Simulation summary

the reaction Ru(Me-amd)2* + O* → Ru(Me-amd)* + CH3NC(CH3)(O)NCH3* on Ru(0001), Me-amd: N,N'-dimethylacetamidinate by rev-vdW-DF2 (remark: this method puts whole depositions too far uphill) → reaction energy (each species adsorbed separately) 1.39 eV